Simulation summary

Co native oxide surface model: wurtzite CoO(0001), 5.7 OH/nm², all bridging, reaction O-H* + HfCl4 → O-HfCl3* + HCl at a full inhibitor layer of butanethiol (bound by BuSH + OH* → C4H9S* + H2O; 5.7 per nm²), less one molecule per cell,, surface cell area 1.40 nm², p = 10 Pa; transition-state theory on optB88-vdW//r2SCAN+rVV10 (remark: not checked against measurements; from a constrained structure, not a true saddle; the top may be a constrained point on the way into the layer; this method nearly closes the oxide's gap; with estimated vibrations); log10 of the forward rate constant from the adsorbed state (s⁻¹) at 250 °C 3.0
aminated monoclinic HfO2(001) surface with 3.8 NH2 and 3.8 OH groups per nm² (all in bridging sites), reaction Ru(tmm)(CO)3 → Ru(tmm)(CO)2* + CO (Ru(tmm)(CO)3 = tricarbonyl(trimethylenemethane)ruthenium), surface cell area 1.06 nm²; rev-vdW-DF2//r2SCAN+rVV10 (remark: r2SCAN+rVV10 missed its lab check on barriers; a lower path may exist; a lower, reacted state exists; the slab has a lower form); reaction barrier from the adsorbed state 1.68 eV
methylated a-SiO2 (SiOCH model) with 2.8 Si-CH3 and 1.4 OH per nm², Si(NCO)4 adsorbed on a full inhibitor layer of (dimethylamino)trimethylsilane (bound by SiMe3(NMe2) + H* → SiC3H9* + C2H7N; 0.7 per nm²), surface cell area 1.45 nm²; r2SCAN+rVV10 (remark: one patch of a glass that a learned potential made; the slab may have a lower form); shortest adsorbate–surface C–O distance (C of the adsorbate, O of the surface) 2.86 Å; height of the precursor Si atom above the topmost heavy atom of the undisturbed layer -0.6 Å; Bader net charge of the adsorbate -0.03 e
amorphous Si3N4 functionalized with fluorine at 4.3 atoms/nm² and NH at 4.3 groups/nm², reaction N-H* + Hf(NEtMe)4 → N-Hf(NEtMe)3* + HNEtMe (Hf(NEtMe)4 = tetrakis(ethylmethylamido)hafnium), surface cell area 1.16 nm², p = 10 Pa; transition-state theory on r2SCAN+rVV10 (remark: this method missed its lab check on sticking probabilities; crowded by its periodic images; its edge-sharing tetrahedra may be unusually reactive; one patch of a glass that a learned potential made; the slab has a lower form; with estimated vibrations); common logarithm of the net per-site reaction rate in s⁻¹ at 150 °C, competition from other reactions ignored 3.2; common logarithm of the net per-site reaction rate in s⁻¹ at 250 °C, competition from other reactions ignored 1.8; common logarithm of the net per-site reaction rate in s⁻¹ at 350 °C, competition from other reactions ignored 0.9; common logarithm of the net per-site reaction rate in s⁻¹ at 450 °C, competition from other reactions ignored 0.2
Ru (10-10), bare, reaction Hf(NMe2)4 → Hf(NMe2)3* + NMe2* (Hf(NMe2)4 = tetrakis(dimethylamido)hafnium) at a full inhibitor layer of (dimethylamino)trimethylsilane (bound by SiMe3(NMe2) → SiC5H14N* + ½ H2; 2.2 per nm²), surface cell area 0.92 nm²; rev-vdW-DF2//r2SCAN+rVV10 (remark: not checked against measurements; its electronic state is in doubt; r2SCAN+rVV10's magnetism here may be an artefact; the inhibitors move aside, over an unknown barrier); reaction energy from the separated reactants to the adsorbed products 1.02 eV
W (110), bare, bis(ethylcyclopentadienyl)ruthenium adsorbed on a full inhibitor layer of aniline (bound by aniline → C6H6N* + ½ H2; 2.7 per nm²), less one molecule per cell,, surface cell area 1.48 nm²; r2SCAN+rVV10; closest Ru···H contact, Ru of the molecule to H of an inhibitor 2.93 Å; height of the precursor Ru atom above the topmost heavy atom of the undisturbed layer 2.8 Å; Bader net charge of the adsorbate -0.04 e
clean distorted cubic-phase TaN(100), inhibitor layer of aniline (bound by aniline → C6H6N* + ½ H2), surface cell area 1.54 nm²; optB88-vdW//r2SCAN+rVV10 (remark: r2SCAN+rVV10 missed its lab check on layers' densities and losses; its electronic state is in doubt); reaction energy per additional molecule on increasing the coverage from 0 to 0.6 nm⁻² -1.74 eV
hydroxylated rutile SnO2(110), with 4.7 terminal OH and 4.7 bridging OH per nm², reaction O-H* + Ru(tmm)(CO)3 → O-Ru(CO)3(tmm·H)* (Ru(tmm)(CO)3 = tricarbonyl(trimethylenemethane)ruthenium), 1.29 nm² cell, gas at 10 Pa; transition-state theory on r2SCAN+rVV10 (remark: this method missed its lab check on sticking probabilities; a lower path may exist; other bonds change too; sensitive to the slab's thickness); activation energy of the reaction from the adsorbed state, from the local Arrhenius slope at 250 °C 1.12 eV; log₁₀ of the Arrhenius prefactor for the surface reaction starting from the adsorbed state, in s⁻¹, at 250 °C 12.2; log10 of the forward rate constant from the adsorbed state (s⁻¹) at 250 °C 1.5; log10 k_r (reverse reaction, k_r in s⁻¹) at 250 °C 4.5; log10 of the one-way (forward) rate per site in s⁻¹ at 250 °C, with no reverse reaction -7.0
bare TiN(100), reaction [C8H18O3P]* + Mo(CO)6 → [C8H18O3P]Mo(CO)5* + CO at a full inhibitor layer of octylphosphonic acid (bound by OctPO3H2 → PC8H18O3* + ½ H2; 5.0 per nm²), 1.78 nm² cell, gas at 10 Pa; transition-state theory on optB88-vdW//r2SCAN+rVV10 (remark: not checked against measurements; from a constrained structure, not a true saddle; the final products' energy is unknown; with estimated vibrations); common logarithm of the net per-site reaction rate in s⁻¹ at 150 °C, competition from other reactions ignored -42.5; common logarithm of the net per-site reaction rate in s⁻¹ at 250 °C, competition from other reactions ignored -34.8; common logarithm of the net per-site reaction rate in s⁻¹ at 350 °C, competition from other reactions ignored -29.5
bare Cu(111) versus 4H-SiC(0001), with one H on each top Si atom, initial uptake of tetrakis(tert-butoxo)hafnium with no inhibitor, p_precursor = 10 Pa; transition-state theory on optB88-vdW//r2SCAN+rVV10 (no better than guessing on published processes) (remark: r2SCAN+rVV10 missed its lab check on sticking probabilities; first steps on ideal surfaces, not a film's selectivity; this approach missed its lab check on selectivity; uptake on H-terminated SiC is rough); log10 uptake-rate ratio, Cu(111) vs. H-terminated SiC, at 150 °C 24.9
Si(100)-(2×1), with one OH and one H on each dimer, and every OH on the same side of the row, reaction O-H* + Ru(tmm)(CO)3 → O-Ru(CO)3(tmm·H)* (Ru(tmm)(CO)3 = tricarbonyl(trimethylenemethane)ruthenium), 1.18 nm² cell, gas at 10 Pa; transition-state theory on ωB97M-V//r2SCAN+rVV10 (remark: r2SCAN+rVV10 missed its lab check on sticking probabilities); activation energy of the reaction from the adsorbed state, from the local Arrhenius slope at 250 °C 1.23 eV; log10 of the forward rate constant from the adsorbed state (s⁻¹) at 250 °C 0.4; log10 k_r (reverse reaction, k_r in s⁻¹) at 250 °C 0.9; log10 of the one-way (forward) rate per site in s⁻¹ at 250 °C, with no reverse reaction -8.0
O-MoOF3*-bearing amorphous Ta2O5 surface with 4.7 OH per nm², made by O-H* + MoOF4 → O-MoOF3* + HF, reaction MoOF3* + H2 → MoHF3(OH)*, surface cell area 1.27 nm², p = 10 Pa; transition-state theory on rev-vdW-DF2//r2SCAN+rVV10 (remark: not checked against measurements; one patch of a glass that a learned potential made; the precursor's own reaction is doubtful; the product can fall back, so it assumes a further step that takes 1 s; the slab has a lower form; with estimated vibrations); common logarithm of the net per-site reaction rate in s⁻¹ at 150 °C, competition from other reactions ignored -24.7; common logarithm of the net per-site reaction rate in s⁻¹ at 250 °C, competition from other reactions ignored -21.9; common logarithm of the net per-site reaction rate in s⁻¹ at 350 °C, competition from other reactions ignored -20.0; common logarithm of the net per-site reaction rate in s⁻¹ at 450 °C, competition from other reactions ignored -18.6
a-Al2O3 at 7.2 OH nm⁻² with surface-bound O-Ru(EtCp)* from the Ru(EtCp)(dmpd) + O-H* ligand-exchange step with Hdmpd elimination, reaction Ru(EtCp)* + H2 → RuH* + EtCpH, surface cell area 1.11 nm²; r2SCAN+rVV10 (remark: not checked against measurements; one patch of a glass that a learned potential made; the reference surface relaxed to a lower form; the slab has a lower form); reaction energy from the separated reactants to the separated products 3.65 eV; net reaction energy with reactants and products at infinite separation and the surface annealed 3.34 eV
bare NiAl(110), tetrakis(tert-butoxo)hafnium adsorbed, 0.92 nm² cell, gas at 10 Pa; transition-state theory on optB88-vdW//r2SCAN+rVV10 (remark: not checked against measurements; crowded by its periodic images); common logarithm of the fraction of sites occupied by the intact molecule at equilibrium at 250 °C, disregarding reactions -1.1
Pt (111), bare, reaction [C4H9O3P]H* + Hf(NMe2)4 → [C4H9O3P]Hf(NMe2)3* + HNMe2 (Hf(NMe2)4 = tetrakis(dimethylamido)hafnium) at a full inhibitor layer of butylphosphonic acid (bound by BuPO3H2 → PC4H10O3* + ½ H2; 4.8 per nm²), surface cell area 1.67 nm², p = 10 Pa; transition-state theory on optB88-vdW//r2SCAN+rVV10 (remark: not checked against measurements; a chelated product may be lower; an upper limit; with estimated vibrations); E_a,des of the gaseous product at 250 °C (Arrhenius) 0.74 eV; log10 k_des (k_des in s⁻¹) for the gaseous product at 250 °C 10.3
Cu (111), bare, reaction [C2H3O2]* + CoCp(CO)2 → [C2H3O2]Co(C5H5)(CO)* + CO (CoCp(CO)2 = dicarbonyl(cyclopentadienyl)cobalt) at a full inhibitor layer of acetic acid (bound by AcOH → C2H3O2* + ½ H2; 6.7 per nm²), less one molecule per cell,, surface cell area 1.48 nm², p = 10 Pa; transition-state theory on optB88-vdW//r2SCAN+rVV10 (remark: not checked against measurements; its electronic state is in doubt; with estimated vibrations); common logarithm of the net per-site reaction rate in s⁻¹ at 150 °C, competition from other reactions ignored -13.1; common logarithm of the net per-site reaction rate in s⁻¹ at 250 °C, competition from other reactions ignored -10.8; common logarithm of the net per-site reaction rate in s⁻¹ at 350 °C, competition from other reactions ignored -9.1
amorphous MoO3 with 4.1 OH per nm² (a model of molybdenum's native oxide), reaction C6H11O* + H2 → C6H12O + H* at a full inhibitor layer of 3-hexyne (bound by hexyne + H* → C6H11*; 2.7 per nm²), 1.46 nm² cell; r2SCAN+rVV10 (remark: one patch of a glass that a learned potential made); Bader charge of the reacting Mo atom at the transition state 2.73 e; Bader charge of the reacting O atom at the transition state -1.08 e
Co (0001), bare, dicarbonyl(cyclopentadienyl)cobalt adsorbed, surface cell area 0.84 nm²; r2SCAN+rVV10; difference in cell dipole moment, after minus before adsorption (positive if its positive end points outward) 0.45 e Å; adsorption-induced change in work function, ΔW -0.97 eV; zero-point energy correction to the adsorption energy -0.05 eV; harmonic adsorption entropy at 250 °C and 1 bar -207 J/(mol K)
bare Si0.5Ge0.5(100), with buckled dimers (p(2×2)), reaction Si3H8 → SiH2(SiH3)* + SiH3*, 1.22 nm² cell; optB88-vdW//r2SCAN+rVV10 (remark: not checked against measurements; one random arrangement of the alloy); reaction energy from the separated reactants to the adsorbed products -2.21 eV
OH-terminated disordered RuO2 layer on Ru(0001) at 3.8 OH/nm², modelling native ruthenium oxide, tetrakis(dimethylamido)hafnium adsorbed on a full inhibitor layer of acetylacetone (enol) (bound by Hacac + OH* → C5H7O2* + H2O; 2.5 per nm²), less one molecule per cell,, surface cell area 1.57 nm²; rev-vdW-DF2//r2SCAN+rVV10 (remark: not checked against measurements; its electronic state is in doubt; one patch of a glass that a learned potential made); molecular E_ads, negative for exothermic adsorption -1.32 eV
Cu2O(100) with 5.6 bridging OH per nm² (a model of copper's native oxide), carrying the product of O-H* + RuCpEt(CO)2 → O-RuEt(CO)2* + CpH, H2 adsorbed, surface cell area 1.43 nm², p = 10 Pa; transition-state theory on rev-vdW-DF2//r2SCAN+rVV10 (remark: not checked against measurements; the precursor's own reaction is doubtful); common logarithm of the fraction of sites occupied by the intact molecule at equilibrium at 250 °C, disregarding reactions -7.8
Mo (110), bare, reaction MoF6 → MoF4* + F* + F* at a full inhibitor layer of butanethiol (bound by BuSH → C4H9S* + ½ H2; 5.9 per nm²), less one molecule per cell,, surface cell area 1.54 nm², p = 10 Pa; transition-state theory on r2SCAN+rVV10 (remark: not checked against measurements; from a constrained structure, not a true saddle; the inhibitors move aside, over an unknown barrier; with estimated vibrations); common logarithm of the net per-site reaction rate in s⁻¹ at 250 °C, competition from other reactions ignored 4.2; common logarithm of the net per-site reaction rate in s⁻¹ at 400 °C, competition from other reactions ignored 4.1; common logarithm of the net per-site reaction rate in s⁻¹ at 550 °C, competition from other reactions ignored 4.1
bare Cu(111) versus GaN(0001), with OH on three in four of the top Ga atoms and H2O on the rest, initial uptake of HfCl4 with no inhibitor, p_precursor = 10 Pa; transition-state theory on r2SCAN+rVV10 (no better than guessing on published processes) (remark: this method missed its lab check on sticking probabilities; first steps on ideal surfaces, not a film's selectivity; the limits are for a further step that takes 1 s or no time; the slab has a lower form; this approach missed its lab check on selectivity; uptake on GaN may be too high); lower limit of the common logarithm of the Cu(111)-to-GaN uptake-rate ratio at 150 °C -3.0; lower limit of the common logarithm of the Cu(111)-to-GaN uptake-rate ratio at 250 °C -5.5; lower limit of the common logarithm of the Cu(111)-to-GaN uptake-rate ratio at 350 °C -7.2; upper limit of the log10 uptake-rate ratio Cu(111)/GaN at 150 °C 0.0; upper limit of the log10 uptake-rate ratio Cu(111)/GaN at 250 °C 0.0; upper limit of the log10 uptake-rate ratio Cu(111)/GaN at 350 °C 0.0
hydroxylated hexagonal La2O3(0001) (10.0 OH/nm²), reaction O-H* + Hf(NMe2)4 → O-Hf(NMe2)3* + HNMe2 (Hf(NMe2)4 = tetrakis(dimethylamido)hafnium) at a full inhibitor layer of butanethiol (bound by BuSH + OH* → C4H9S* + H2O; 5.8 per nm²), less one molecule per cell,, surface cell area 1.20 nm²; optB88-vdW//r2SCAN+rVV10 (remark: not checked against measurements; from a constrained structure, not a true saddle; the slab has a lower form; the surface has many forms, and lower ones may exist); TS energy relative to separated reactants 4.43 eV; reaction barrier from the adsorbed state 5.44 eV; change in transition-state energy due to the inhibitor (inhibited − uninhibited, most favorable site on each) 6.03 eV